At the BEEF-vdW level, monoclinic C₃Ge₃Si₂ (No. 8) shows a formation energy referenced to the I-42m phases of Si₅C₃ and Ge₅C₃ of 46.96 meV/atom.

According to r²SCAN, monoclinic Eu₂S₄Si (No. 11) has a theoretical largest Eg near the Fermi energy of 0.281 eV and a theoretical energy of the lowest unoccupied state relative to the highest occupied state of 0.281 eV.

According to r²SCAN, a Fe-for-Pd substitution in tetragonal AlCuPd₂ (No. 139) (x_Fe = 6.25%) has a mean density of states in a window of roughly ±0.4 eV centred on EF of 0.289 states/eV per atom, a spin polarization near the Fermi level of -17.12 %, a total spin magnetic moment of the cell of 1.955 μ_B and a maximum local spin moment of 2.518 μ_B.

At the r²SCAN level, Bi substituting for Te (next to 6 Pb) in PbSnSeTe (R-3m) (1 in 8) shows an a-axis length of 4.421 Å, a lattice constant c of 43.51 Å, a ⟨dNN⟩ (dopant site, 6-fold coordination) of 3.178 Å and a relative change in volume per atom of -0.672 %.

At the TASK level, a (110)-oriented tetragonal Ag₅Au₄ surface (No. 139) (18.3-Å-thick slab) shows a mean density of states in a window of roughly ±0.2 eV centred on EF of 0.228 states/eV per atom.

At the r2SCAN+SOC level, a Co-for-Ni substitution (site 1 of 2) in orthorhombic AgBiIn₄Ni₆ (No. 44) (1-in-18 replacement) shows a mean density of states in a window of roughly ±0.4 eV centred on EF of 0.552 states/eV per atom.

At the r²SCAN level, La2IrO5 (I-4) shows a mean density of states in a window of roughly ±0.4 eV centred on EF of 0.348 states/eV per atom and a maximum local spin moment of 0.932 μ_B.

According to HSE, Ge substituting for In in SrIr2In2 (I4/mmm) (1 in 10) has an energy of substitution of -0.33 eV.